Simulation summary

Formula	Space group	Case	Method	Result
Nb5Al	Cmmm, #65	-	r2SCAN+SOC	density of states within about 0.2 eV of the Fermi level 0.859 states/eV per atom
(100) Au3InSbBi surface	P21/m, #11	14.8 Å film	r2SCAN	density of states within about 0.2 eV of the Fermi level 0.380 states/eV per atom
Hf2S3Te	Pm, #6	-	rev-vdW-DF2	density of states within about 0.2 eV of the Fermi level 0.095 states/eV per atom
GeBiGaTe4	R3m, #160	nanosheet, 2 layers	LDA	density of states within about 0.2 eV of the Fermi level 0.243 states/eV per atom
Ca2Bi3	C2/m, #12	-	SCAN+rVV10	density of states within about 0.2 eV of the Fermi level 0.461 states/eV per atom
(110) YSc4Hf surface	Amm2, #38	8.3 Å film	SCAN+rVV10	density of states within about 0.2 eV of the Fermi level 1.724 states/eV per atom
Zr2NiSi2	C2/m, #12	-	LDA	density of states within about 0.2 eV of the Fermi level 0.596 states/eV per atom
(110) MgPt8 surface	I4/mmm, #139	17.6 Å film	PBEsol	density of states within about 0.2 eV of the Fermi level 1.063 states/eV per atom
9R Li	-	-	r2SCAN	density of states within about 0.2 eV of the Fermi level 0.455 states/eV per atom; mean Fermi velocity 8.376 10⁵ m/s
(101) Ti3Ru2Pt surface	P4/mmm, #123	5.9 Å film	LDA	density of states within about 0.2 eV of the Fermi level 0.937 states/eV per atom
(11-20) Pt2NiSi4 surface	R-3m, #166	7.5 Å film	HSE06	density of states within about 0.2 eV of the Fermi level 0.299 states/eV per atom
Ti3ZnAl	Cmcm, #63	-	MS-PBEl	density of states within about 0.2 eV of the Fermi level 0.942 states/eV per atom
(100) BaGa2Ge2 surface	Cmcm, #63	8.8 Å film	PBEsol	density of states within about 0.2 eV of the Fermi level 0.328 states/eV per atom
HfPt2	-	(101) film, about 13 Å thick ({301} on the underlying tetragonal axes), with Pd for the outermost Pt	HISS+SOC	density of states within about 0.2 eV of the Fermi level 0.313 states/eV per atom
TaMo4S10	Cm, #8	nanosheet, 2 layers	SG4	density of states within about 0.2 eV of the Fermi level 0.251 states/eV per atom
(010) HfMoN2 surface	Pnma, #62	6.0 Å film	r2SCAN	density of states within about 0.2 eV of the Fermi level 0.392 states/eV per atom